Crystal & Symmetry & Functional & Largest long-lived d-shell local moment in the paramagnetic state [Bohr magnetons] & max. d-shell μ_inst [Bohr magnetons] & Quasiparticle mass enhancement \\
\hline
MoIr3 & P63/mmc & PBEsol+DMFT & 0.097 & 1.758 & 1.034 \\